- amorphous indium gallium oxide with an atomic In:Ga ratio of 1:1, metal with the most spin at an O vacancy holding one H (charge 0; with one electron trapped on metals): HSE06 on r²SCAN geometries (remark: not checked against measurements; a learned potential made the glass; this method's Ga and In couplings were 30 to 70% too small in two measured radicals; the isotropic part lacks core polarization; such forms are almost never the stable ones; most sites may ionize in a larger cell) isotropic ⁶⁹Ga hyperfine coupling (mean over 5 sites where that is Ga) 2442 MHz, isotropic ⁶⁹Ga hyperfine coupling (lowest of 5 sites where that is Ga) 1485 MHz, isotropic ⁶⁹Ga hyperfine coupling (highest of 5 sites where that is Ga) 3627 MHz, scatter (1σ) of the isotropic ⁶⁹Ga hyperfine coupling (over 5 sites where that is Ga) 862 MHz
- single-layer PtSe2 stacked on polar single-layer Al2Se3 with the α-In2Se3 structure, (1×1)/(1×1) heterostructure, polar layer lattice-matched by strain and polarized away from the PtSe2 on its six-coordinate side: r²SCAN+rVV10 (remark: not checked against measurements) interlayer binding energy 17.03 meV/Å², interlayer spacing between the facing atomic planes 3.210 Å, electrostatic potential step (vacuum above minus below) -2.155 V, electron transfer from the polar layer to PtSe2 4.88 ×10¹² cm⁻²
- InP [F-43m], substitutional Ni on the In site at the In core of the undissociated 60° dislocation, Burgers vector 1/2⟨110⟩, line along ⟨110⟩, glide plane (111), core structure: glide set, with a 5/7 ring and a single period, one defect per 16.7 Å of line: r²SCAN (remark: this method missed its lab check in Si) binding energy to the dislocation (positive if they attract, Fermi level at mid-gap, charge 0 at the core and -1 in the bulk) 0.74 eV, binding energy to the dislocation (positive if they attract, charge 0) 0.85 eV, binding energy to the dislocation (positive if they attract, charge -1) 0.59 eV
- amorphous indium gallium oxide with an atomic In:Ga ratio of 1:5, O atom (neighbours Ga at 1.83 Å (which has 4 O), Ga at 1.85 Å (4 O), Ga at 1.98 Å (5 O)), defect-free quenched configuration #1, spectral broadening 1 eV, measured ZnO peak used as the energy calibration standard: r²SCAN with a full core hole (remark: not checked against measurements; a learned potential made the glass) peak cross-section of the O K-edge absorption (1st of 2 peaks) 1.34 Mb, peak cross-section of the O K-edge absorption (2nd of 2 peaks) 0.58 Mb
- amorphous In-Ga-Zn oxide (In:Ga:Zn = 1:4:1), O atom (bonded to 2 Ga and 1 Zn; to 1 In and 2 Ga without the defect; 2.58 Å from the defect) at an O vacancy (charge +2; the missing O was bonded to 2 Ga and 1 Zn; nearest metals Zn at 2.0 Å, Ga at 2.3 Å, Ga at 2.6 Å, In at 3.0 Å and Ga at 3.7 Å): r²SCAN (remark: such values missed their lab check; a learned potential made the glass; includes a lasting rearrangement of the glass) quadrupole coupling C_Q of ¹⁷O 5.43 MHz, field-gradient asymmetry η 0.40
- HfZrO4 [P21], Fe interstitial (Fe_i), ordered alloy, under the most favorable growth conditions for the defect, Δμ_Fe = 0 eV relative to the elemental phase: r²SCAN with HSE06 band edges (remark: a lower state may be missing; an unsure finite-size correction; not checked against measurements) formation energy with Fermi level at valence band top (charge +5) -6.61 eV
- Ru2Al3 [I4/mmm], vacancy-mediated Ti diffusion, substitutional on the Ru site, paired with V_Ru: r²SCAN (remark: a structure wasn't relaxed in its final electronic state) Bader charge of Ti (at the transition state) 1.14 e, magnetic moment of Ti (at the transition state) 0 μB, relaxation volume (at the transition state) 10.2 Å³, shortest Ti-Al distance (at the transition state) 2.65 Å, shortest Ti-Ru distance (at the transition state) 2.83 Å
- GaAlAs2:Be (P-4m2, 12.5% of Al sites, [Be] = 1.4×10²¹ cm⁻³), ordered alloy, periodically repeated neutral dopants, lattice constants fixed at the undoped r2SCAN values, no SOC: HSE06 on r²SCAN geometries (remark: this method missed its lab check) calculated change in the band gap (undoped host with as many holes in jellium) -0.009 eV, rise of the absorption edge (undoped host with as many holes in jellium) 0.376 eV, optical effective mass (undoped host with as many holes in jellium) 0.494 m_e, unscreened plasma energy (undoped host with as many holes in jellium) 1.95 eV
- vitreous WO3, reaction W-O + HCl → W-Cl + H-O of one molecule with one W-O bond, one representative site, d(W–O) = 1.81 Å, ∠W–O–W = 124°, attacked W bound to 4 O, leaving O to 2 W: PBE0-D3(BJ) on r²SCAN+rVV10 geometries (remark: a learned potential made the glass; its cells are open ones, with large voids; the attacked bond doesn't fully break) calculated gap of the cell at Γ (at the transition state) 4.11 eV, calculated gap of the cell at Γ (in the product) 4.11 eV
- C on O's site with added H near the interface of amorphous HfO2 on amorphous In2O3, 6.4 Å into the amorphous In2O3 from interface 1: HISS (remark: one site in one model; includes a wider rearrangement of the stack; an unsure charge correction; not checked against measurements) binding energy (positive if bound) relative to a free H atom (charge +5 before and after) 4.49 eV, binding energy (positive if bound) relative to a free H atom (charge +4 before and after) -1.50 eV
- Pd2Si [P-62m], freestanding 1.68-nm-thick (10-10)-oriented thin film, [0001] transport at 300 K, 21 atomic layers, two Pd-terminated surfaces with an as-cut outer Pd–Si interlayer distance of 0.34 Å: r²SCAN (remark: not checked against measurements) ballistic conductance per width 6.87 G₀/nm, ballistic conductance per cross-sectional area 0.316 ×10¹⁵ S/m², ratio to the bulk's ballistic conductance per area 0.674, ratio to the bulk's conductivity (at the same constant relaxation time) 0.495
- an O vacancy with added N near the interface of orthorhombic Hf0.5Zr0.5O2(100) on amorphous SiO2, 0.7 Å into the orthorhombic Hf0.5Zr0.5O2 from interface 1: TASK (remark: one site in one model; shallow levels aren't counted; the defect moves or rebonds away from this site; includes a wider rearrangement of the stack; a more oxidized form may be more stable; its depth differs with its charge) stable charge with the Fermi level at the VBM of orthorhombic Hf0.5Zr0.5O2 5 e
- N replacing O near the interface of an amorphous Al2O3 layer on amorphous In3GaZn2O8, 2.4 Å into the amorphous In3GaZn2O8 from interface 1, at a site bonded to 2 Ga + 1 Zn, Fermi level at the VBM of amorphous In3GaZn2O8, against N2 molecules and O2 molecules: HISS (remark: one site in one model; not checked against measurements) formation energy (charge 0) 4.62 eV, formation energy (charge -1) 7.56 eV
- the gas-phase ion-pair formation e⁻ + SiMe2(NHtBu) → SiMe(NHtBu)⁺ + CH3⁻ + e⁻: CCSD(T)//ωB97X-D3(BJ) (remark: not checked against measurements) thermochemical threshold energy at 0 K 9.47 eV
- β-Ga2O3, substitutional Be on the Ga site paired with substitutional Li on the Ga site (Be_Ga–Li_Ga), ground-state configuration in each charge state: HSE (remark: the supercell may bias an open shell's anisotropy; not checked against measurements) change in formation energy at a hydrostatic volume change of -1.5% (charge 0) -24 meV, change in formation energy at a hydrostatic volume change of +1.5% (charge 0) 11 meV, change in formation energy at -2% biaxial strain in the (001) plane (charge 0) 298 meV, change in formation energy at +2% biaxial strain in the (001) plane (charge 0) -381 meV, change in formation energy at -1% strain under uniaxial stress along [100] (charge 0) 142 meV, change in formation energy at +1% strain under uniaxial stress along [100] (charge 0) -142 meV
- tetragonal SrTiO3 [I4/mcm], Mo on Ti's site, charge -1, spin 3/2, about C4h symmetry, nucleus: Mo with 6 O at 2.02 Å, part of the defect and with the most spin: PBEsol on HSE06 geometries (remark: not checked against measurements; some of the distortion may be the host's own) quadrupole coupling eQVzz/h of ⁹⁵Mo -0.04 MHz
- ZrAl3 [I4/mmm], D0₂₃, shear on the (001) plane in the [010] direction, remaining stress components relaxed to zero: RPBE (remark: the same calculation in r2SCAN missed its lab check) ideal shear strength (first peak of the true stress) 12.4 GPa
- Ge(110) whose top-layer Ge atoms each carry one H, etch step (*Ge)(*GeH)GeCl2 + Cl(g) → Ge-Cl-Ge, with the radical bridging the two atoms whose bond has parted (Cl• breaking the Ge-Ge chain bond; once the site has reacted with 1 HCl), 1.36 nm² supercell: RPBE//r²SCAN+rVV10 (remark: not checked against measurements; other bonds change too; without the halogen atom's spin-orbit coupling) reaction energy (from the separated reactants to the product) -2.40 eV
- cleavage of SiH3Cl* into SiH2Cl* + H* on a TaSi2(10-12) slab terminated by Si and pre-covered by 7.9 CH3 per nm², supercell area of 1.53 nm²: rev-vdW-DF2 (remark: this method missed its lab check on clean surfaces' barriers; the layer has a lower arrangement that the search missed; the surface itself rearranges; any barrier to entering the layer is left out) energy of the transition state relative to the gas-phase reactant -0.31 eV
- Ti_Si with additional H near the interface of HfO2/SiO2 on strained Si0.75Ge0.25(001) (strained to Si), 3.2 Å below interface 1 on the Si0.75Ge0.25 side, top SiO2/Si0.75Ge0.25(001) interface: HSE (remark: one site in one model; the passivant doesn't stay bonded at the defect; includes a wider rearrangement of the stack; not checked against measurements) binding energy (positive if bound) relative to a free H atom (charge 0 before and after) 2.15 eV, binding energy (positive if bound) relative to a free H atom (Fermi level at the VBM of Si0.75Ge0.25) 2.42 eV
- Cu3Al [Pmmn], freestanding 0.42-nm-thick (100)-oriented thin film, 2-layer slab (a shorter than b), T = 300 K, transport along [001]: r²SCAN (remark: not checked against measurements) ballistic conductance per width (Fermi level shifted by -0.2 eV) 4.71 G₀/nm, ballistic conductance per width (Fermi level shifted by -0.1 eV) 5.31 G₀/nm, ballistic conductance per width (Fermi level shifted by +0.1 eV) 6.74 G₀/nm, ballistic conductance per width (Fermi level shifted by +0.2 eV) 6.54 G₀/nm
- Si/Ti-terminated Ti5Si3(0001) with F at the transition state for inward diffusion, end states: most stable surface site and most stable subsurface site down to 2.15 Å, moving atom: the most weakly adsorbed of 2 F per cell (4.2 nm⁻²), others remain adsorbed: rev-vdW-DF2 (remark: the saddle leads to a state with another adatom moved) vibrational frequency of F in the fixed host (lower of two modes across the path) 366 cm⁻¹, vibrational frequency of F in the fixed host (higher of two modes across the path) 405 cm⁻¹
- amorphous indium zinc oxide with an atomic In:Zn ratio of 1:1, Zn atom (bonded to 4 O; 3.87 Å from the defect) at interstitial H (charge +1; as a hydroxyl; nearest metals Zn at 2.5 Å, Zn at 2.5 Å, In at 2.6 Å, Zn at 2.9 Å and Zn at 2.9 Å): r²SCAN (remark: not checked against measurements; a learned potential made the glass; without the cell's charged background, about 0.2 eV higher per unit of positive charge; with the core hole its sign may differ) initial-state Zn 1s binding-energy shift (relative to its element's mean in the defect-free film) 0.19 eV, initial-state Zn 1s binding-energy shift (relative to the same atom without the defect) 0.01 eV
- ferroelectric orthorhombic HfO2, substitutional Si on the Hf site paired with substitutional Ti on the Hf site (Si_Hf–Ti_Hf), charge -3, spin 3/2, about C1 symmetry, nucleus: Si with 3 O at 1.67 to 1.70 Å, part of the defect, 3.24 Å from the atom with the most spin: HSE (remark: a state with opposed spins is lower; the ground state is unsure; the electron may be partly the host's own) net spin on the atom (in its Voronoi cell) 0.608 electrons, net s spin on the atom (in its PAW sphere) 0.173 electrons, net p spin on the atom (in its PAW sphere) 0.173 electrons, net d spin on the atom (in its PAW sphere) 0.010 electrons
- Br2-induced oxidation in water of the Cd–S linkage in a Cd(OH)(H2O)2–SH cluster representing CdS, 3 more waters included explicitly, 1 mol dm⁻³ etchant, oxidation proceeds stepwise: ωB97M-V/SMD//B3LYP-D4 (remark: this method missed its lab check; includes the metal's uptake of water; the metal may hold too few waters) electronic energy of the fourth transition state relative to the separated reactants (Cd-O forms and Cd-S breaks) -223.2 kJ/mol, electronic energy of the product complex relative to the separated reactants -253.4 kJ/mol
- Ir(111) (clean surface), surface Ir atom (bonded to H and 9 Ir; 0.1 Å above the adsorbate-free surface's top heavy atom) beside the adsorbed product of the step Et* → CH2=CH2* + H* (earlier: Et is adsorbed alone), adsorbate coverage of 0.98 per nm²: r²SCAN ΔSCF on r²SCAN+rVV10 geometries (remark: the product may have lower forms) core-level Ir 4f7/2 binding energy (from the Fermi level, calibrated to one measured line) 60.56 eV, core-level Ir 4f7/2 binding-energy shift (relative to the substrate's own line) -0.25 eV, initial-state part of the Ir 4f7/2 shift (relative to the substrate's own line) -0.41 eV, final-state (screening) part of the Ir 4f7/2 shift (relative to the substrate's own line) 0.16 eV
- YF3(010) with one added YF3 unit, reaction Y* + 3 F* + CH4(g) → YF2(CH3)(g) + HF(g) at the added Y atom (originally bonded to 6 F), 1.66 nm² cell: r²SCAN+rVV10 (remark: this method missed its lab check on which materials etch) overall reaction energy per atom removed 6.23 eV
- amorphous gallium zinc oxide with an atomic Ga:Zn ratio of 1:1, O atom (bonded to 2 Ga and 1 Zn; to 3 Ga and 1 Zn without the defect; 3.12 Å from the defect) at an O vacancy (charge +2; the missing O was bonded to 2 Ga and 1 Zn; nearest metals Zn at 1.6 Å, Ga at 2.2 Å, Ga at 2.6 Å, Zn at 3.2 Å and Ga at 3.3 Å): HSE06 on r²SCAN geometries (remark: such values missed their lab check; a learned potential made the glass; includes a lasting rearrangement of the glass) quadrupole coupling C_Q of ¹⁷O 4.15 MHz
- cubic GaAs, substitutional Ta on the Ga site (Ta_Ga), charge +2, defect conc. 1E20 cm-3, w/o free-carrier scattering: PBEsol (partly with r²SCAN force constants) + T-matrix and Boltzmann transport (remark: the same calculation in r2SCAN missed its lab check on dopants that give free carriers; the defect's scattering is probably a little low; from a small supercell, whose images affect the defect strongly) mean phonon-defect scattering rate (0.5 THz) 0.14 ns⁻¹, mean phonon-defect scattering rate (1 THz) 3.8 ns⁻¹, mean phonon-defect scattering rate (1.5 THz) 72 ns⁻¹, mean phonon-defect scattering rate (2 THz) 93 ns⁻¹, mean phonon-defect scattering rate (3 THz) 55 ns⁻¹, mean phonon-defect scattering rate (4 THz) 100 ns⁻¹
- cyclo-CH2CH2CH2CH2CH2CH2CH2CH adsorbed on Pt(111): r²SCAN+rVV10//rev-vdW-DF2 (remark: the same calculation in rev-vdW-DF2 missed its lab check) formation energy (against CH4(g) and H2(g)) 5.51 eV
- the transition state of the gas-phase protolysis Ru(acac)2(CO)2 + HCl → Ru(acac)Cl(CO)2 + Hacac, singlet path; Hacac: acetylacetone (enol), acac: acetylacetonate: ωB97X-V Ru-O distance (breaking bond) 2.17 Å, Ru-O Mayer bond order (breaking bond) 0.44, H-Cl distance (breaking bond) 1.78 Å, H-Cl Mayer bond order (breaking bond) 0.32, Ru-Cl distance (forming bond) 3.09 Å, Ru-Cl Mayer bond order (forming bond) 0.32
- ZrSiO4 [I41/amd], substitutional F on the O site paired with substitutional F on the O site (F_O–F_O), charge +1, spin 1/2, about C2 symmetry, nucleus: F with 1 Si at 1.66 Å and 2 Zr at 2.32 to 2.51 Å, part of the defect, 2.32 Å from the atom with the most spin, mean of 2 alike: DD-PBE0 on HSE06 geometries (remark: this charge is never the stable one) isotropic ¹⁹F hyperfine coupling a 13.9 MHz, axial ¹⁹F hyperfine coupling b (A∥ = a + 2b) 13.8 MHz, net spin on the atom (in its Voronoi cell) 0.039 electrons